Formula & Symmetry & Case & Functional & Remark & Result \\
\hline
hexagonal La$_{2}$O$_{3}$ & #164 & native O interstitial (O$_\text{i}$), net spin 0 μB at charge +2 and 1 μB at charge +1, in a metastable form at charge +1 & DD-r2SCAN & one charge is never the lowest (negative U); one vibration describes it poorly; from an extrapolated curve; such barriers missed their lab check, and real ones can be far lower & electron capture barrier from Marcus theory (initial charge state +2) 0.07 eV \\
oxidative reaction of the HO$_{2}$⁻ ion with the Ge–Ge linkage of GeH$_{2}$(GeH$_{3}$)–GeH$_{3}$ (a molecular model of germanium) in aqueous medium & - & 2 further explicit waters, etchant at 1 mol/L, one-step oxidation & LC-ωPBE-D3(BJ)/SMD//B3LYP-D4 & this method missed its lab check; ωB97M-V's barriers for Ge and SiGe are far above those from measured etch rates & Δ‡G at 25 °C (greatest increase from the reactants or any preceding local minimum) 151.5 kJ mol⁻¹; log10 k (Eyring, per bond, k in s⁻¹, 25 °C, 1 M etchant) -13.8 \\
B$_{2}$Ta & #191 & O trapped at a vacancy of B, O next to 1 B & DFT-r2SCAN & the real crystal is probably full of vacancies, unlike this ideal one & shortest oxygen-boron distance 1.39 Å; distance from O to the nearest ideal B lattice site (vacant) 0.94 Å \\
the reaction Rh(CH2CHCHCH2)(Cp)* → Rh(CH2CHCHCH2)* + (Cp)* on Rh(100) & - & - & harmonic transition-state theory on optB88-vdW//rev-vdW-DF2 & the same calculation in rev-vdW-DF2 missed its lab check on barriers; it probably has a faster way to split & log10 k$_{b}$ (s⁻¹ per site, unit coverages) at 300 °C -0.2; log10 γ at 300 °C, γ = reaction probability per gas-surface collision 0.0 \\
hydroxylated monoclinic HfO2(-111), with 2.3 terminal OH, 2.3 bridging OH and 2.3 H2O per nm² & - & surface O atom (bonded to 3 Hf, and to Ru of the adsorbate; 1.4 Å below the adsorbate-free surface's top heavy atom) beside intact adsorbed RuO4, coverage 0.76 per nm² & r2SCAN ΔSCF on r2SCAN+rVV10 geometries & its lab check passed, but had no case like this; a bond of the surface opens & E$_{B}$(O 1s) (adsorbate-free surface E$_{vac}$ = 0, calibrated to one experimental line) 535.07 eV; oxygen 1s core-electron binding energy shift (ΔCEBE) from the same level in the substrate 0.33 eV; ΔBE_initial(O 1s) vs. substrate peak 0.57 eV; final-state (screening) contribution to the O 1s binding energy shift from the substrate line -0.24 eV \\
zinc-blende ZnSe & F-43m & As on Zn's site, charge +1, no free-carrier scattering, 1e20 defects/cm³ & r2SCAN + T-matrix and Boltzmann transport & this method missed its lab check on dopants that give free carriers; the defect's scattering is probably a little low & ⟨τ$_{ph}$-def⁻¹⟩ at 0.5 THz (IFC perturbation only) 0.44 ns⁻¹; ⟨τ$_{ph}$-def⁻¹⟩ at 1 THz (IFC perturbation only) 16 ns⁻¹; ⟨τ$_{ph}$-def⁻¹⟩ at 1.5 THz (IFC perturbation only) 120 ns⁻¹; ⟨τ$_{ph}$-def⁻¹⟩ at 2 THz (IFC perturbation only) 51 ns⁻¹; ⟨τ$_{ph}$-def⁻¹⟩ at 3 THz (IFC perturbation only) 24 ns⁻¹ \\
amorphous Si$_{3}$N$_{4}$ slab with 4.3 F/nm² and 4.3 NH/nm² on its surface & - & surface N atom (bonded to H and 2 Si, and to Zr of the adsorbate; 0.8 Å below the adsorbate-free surface's top heavy atom) beside intact adsorbed ZrCl4, coverage 0.86 per nm² & r2SCAN+rVV10 & one small patch, and a learned potential made the glass; the surface is metastable, as it has a lower form & d(N–H) 1.02 Å; shortest N–Si bond length 1.79 Å; maximum bond distance r$_{max}$(N–Si) 1.80 Å; nitrogen–zirconium bond distance to the adsorbate 2.42 Å \\
Ga-Zn-O in the amorphous phase (Ga:Zn at. ratio 1:5) & - & O atom (bonded to 4 Zn at 1.90 to 1.99 Å), defect-free, quenched sample 7 & HSE06 on r2SCAN geometries & such values missed their lab check; a learned potential made the glass & ¹⁷O C_Q 2.44 MHz \\
monoclinic HfO2(010) between TiN(001) electrodes with 7.5 more O per nm² & - & Hf atom (bonded to 7 O at 2.01 to 2.30 Å; 3.1 Å from the defect's centre; 3.1 Å into the monoclinic HfO2(010) from the electrode's outer plane) at interstitial H (2.1 Å into the monoclinic HfO2(010) from the electrode's outer plane) in a stack & LAK ΔSCF on r2SCAN geometries & atoms' shifts narrowly missed their lab check; one small model of the interface; the frozen core made Hf's shifts 21% too large in test molecules & ΔE$_{B}$(Hf 4f) relative to the same atom in the defect-free system 0.34 eV \\
In-Ga-O in the amorphous phase (In:Ga at. ratio 1:2) & - & O atom (bonded to 2 In and 1 Ga at 1.86 to 2.14 Å), defect-free, quenched sample 8 & HSE06 on r2SCAN geometries & such values missed their lab check; a learned potential made the glass & ¹⁷O C_Q 6.40 MHz \\
In-Zn-O in the amorphous phase (In:Zn at. ratio 2:1) & - & O atom (neighbours In at 2.04 Å (which has 4 O), In at 2.10 Å (5 O), In at 2.34 Å (5 O), In at 2.47 Å (6 O); 2.39 Å from the defect) at an O vacancy (charge +2; the missing O was bonded to 3 In and 1 Zn; nearest metals In at 2.3 Å, In at 2.3 Å, In at 2.6 Å, Zn at 2.7 Å and In at 3.3 Å), 1 eV broadening, energy scale calibrated to ZnO's measured peak & LAK with a full core hole on r2SCAN geometries & not checked against measurements; a learned potential made the glass; includes a lasting rearrangement of the glass & σ$_{peak}$ (O K-edge absorption, 1st of 3 peaks) 1.18 Mb; O K-edge XAS intensity at the top of peak 2 of 3 (as a cross section) 0.64 Mb; O K-edge XANES intensity at the top of peak 3 of 3 (as a cross section) 0.48 Mb \\
alpha-quartz SiO2 & P3221 & Hf on Si's site next to S on O's site, charge -1, spin 1/2, about C1 symmetry, nucleus: O with 2 Si at 1.61 to 1.62 Å, 3.39 Å from the atom with the most spin & PBEsol on HSE06 geometries & this charge is never the stable one & isotropic ¹⁷O hyperfine constant A$_{iso}$ -16.7 MHz; axial component of the ¹⁷O hyperfine tensor, (A∥ − A$_{iso}$)/2 -0.83 MHz; oxygen-17 quadrupole coupling constant (QCC) -5.11 MHz; spin density integrated over the atom's Voronoi cell 0.030 electrons \\
F⁻-induced scission of the In–O bond of In(OH)$_{2}$(H$_{2}$O)-OSi(OH)$_{3}$ (a model cluster for In silicate) in water & - & 3 further explicit waters, etchant at 1 mol/L, a path on which the metal first binds the new group & ωB97M-V/C-PCM//B3LYP-D4 & this method missed its lab check; includes the metal's uptake of water; the metal may hold too few waters; forms with a further bridge, which can be much lower, were left out & ΔG of the product complex vs. separated reactants (25 °C) -42.3 kJ mol⁻¹ \\
NbC & Fm-3m & Ti migration by the vacancy mechanism, on Nb's site, paired with a vacancy of Nb, rich limits set by the pure elements or spontaneous vacancies, ignoring other compounds & optB86b-vdW on r2SCAN geometries & the same calculation in r2SCAN missed its lab check; diffusion in real samples may be far faster & E$_{a}$ for diffusion, equilibrium c$_{v}$, Nb-rich 8.65 eV; E$_{a}$ for diffusion, equilibrium c$_{v}$, C-rich 8.53 eV \\
breaking of the silicon-silicon bond in SiH$_{2}$(OH)-SiH$_{3}$ (a molecular model of silicon) by the NH$_{2}$O⁻ ion in water & - & 3 further explicit waters, etchant at 1 mol/L, associative path & B3LYP-D4/C-PCM & this method missed its lab check & ΔG at 25 °C from the lower to the upper of the two points defining the ωB97M-V barrier 41.5 kJ mol⁻¹ \\
In-Zn-O in the amorphous phase (In:Zn at. ratio 1:2) & - & Zn atom (bonded to 4 O; 2.38 Å from the defect) at an O vacancy (charge 0; the missing O was bonded to 4 Zn; nearest metals Zn at 1.6 Å, Zn at 1.7 Å, Zn at 1.8 Å, Zn at 2.4 Å and Zn at 3.4 Å) & DFT-r2SCAN & not checked against measurements; a learned potential made the glass; with the core hole its sign may differ & initial-state Zn 1s core-level shift (CLS) from the mean Zn binding energy in the defect-free film 0.06 eV; initial-state Zn 1s core-level binding energy shift relative to the same atom in the defect-free structure 0.18 eV \\
individual Al atom on the (100) surface of Ag & - & - & r2SCAN+rVV10 & this method missed its lab check on barriers & lowest hopping diffusion barrier 0.586 eV; surface exchange barrier 0.448 eV \\
hydroxylated α-Al$_{2}$O$_{3}$(0001) surface with 15.3 bridging OH groups per nm² & - & band of the bend of OH bonded to two Al and Mo (2 modes per cell) at the reacting site after the step O-H* + O-MoF5* → (O)2MoF4* + HF (earlier: MoF6 binds at O-H and loses F as HF), 1.4 nm² cell & r2SCAN+rVV10 & the product may have lower forms; less sure, as it couples to atoms that were held & proportion of the band due to the named motion 33 % \\
4H-CSi & - & P–P defect pair (P$_\text{C}$–P$_\text{Si}$), on the hexagonal site of C and the quasi-cubic site of Si, net spin 0 μB at charge +2 and 1 μB at charge +1 & HISS & one charge is never the lowest (negative U); the pair isn't bound at some charges & configuration coordinate displacement ΔQ for the +2/+1 transition 1.47 amu^½ Å; largest atomic displacement between the +2 and +1 charge states 0.22 Å \\
Ru & #194 & free-standing 0.68 nm thick (11-20) film, 5 atomic layers, with 5 N atoms/nm² adsorbed in an ordered layer on the top face, 300 K, current along [1-100] & DFT-r2SCAN & not checked against measurements; magnetic here, unlike the bulk, perhaps spuriously; functionals differ widely on its moments & ballistic conductance per unit width 5.85 G₀/nm; ballistic Landauer conductance per cross-sectional area G/A 0.669 ×10¹⁵ S/m²; ballistic conductance per area normalized to the bulk value 0.476; σ/σ$_{bulk}$ (same constant τ) 0.143; majority-spin ballistic conductance fraction G$_{maj}$/(G$_{maj}$ + G$_{min}$) 53 %; ballistic conductance normalized to the clean-film value in the same crystallographic direction 0.964 \\
ferroelectric orthorhombic (Pca2_1) HfO$_{2}$(001) sandwiched between CoAl(110) electrodes under short-circuit conditions & - & 8 cation planes thick, CsCl-type CoAl strained to fit the film, abrupt single-domain model, polarization counted from cubic fluorite & LDA on r2SCAN+rVV10 geometries & not checked against measurements; the electrode is strained by up to 7.3% & E$_{⊥}$ in the film (normal to the film plane, negative if opposing P) 6.8 MV/cm \\
rhombohedral AlLaO$_{3}$ & #167 & Hf–H defect pair (Hf$_\text{Al}$–H$_\text{i}$), charge 0, C1 symmetry, local vibrational mode: the 2nd highest of 3 found about its light atoms & PBEsol at r2SCAN's lattice & - & harmonic wavenumber ν̃ 1435 cm⁻¹ \\
polar orthorhombic (Pca21) ZrO2 with Nb on 6.25% of the cation sites and N on 3.12% of the anion sites & - & stress-free, one quasi-random Zr30Nb2O62N2 cell, uniform polarization reversal with the polar and spacer layers swapping roles & r2SCAN+rVV10 & not checked against measurements; the band's highest image may be no saddle; another path to the same state is lower & ΔE$_{sw}$ (switching barrier) 95.2 meV per formula unit \\
gas-phase dissociative electron attachment e⁻ + S(OH)(OtBu) → S(OtBu)⁻ + OH & - & - & B2GP-PLYP-D3(BJ)//ωB97X-D3(BJ) & not checked against measurements & 0 K thermochemical threshold energy 1.46 eV \\